Simulation summary

formula	system	theory	remark	interlayer separation measured between the facing planes of atoms [Å]	potential step (top vacuum minus bottom vacuum) [mV]	interlayer shear phonon frequency with the layers treated as rigid [1/cm]	rigid-layer breathing mode frequency [1/cm]	⟨φ⟩_top − ⟨φ⟩_bottom (layer averages of the electrostatic potential at the atoms) [mV]	interlayer charge transfer (electrons moved from the lower to the upper layer) [×10¹² cm⁻²]
180°-twisted HfS2 bilayer with AbC AcB stacking	out-of-plane pressure of 1 GPa, stacking labeled bottom to top, anions in uppercase	r2SCAN+rVV10	not checked against measurements	2.957	35.9	16.2	37.8	26.7	-0.85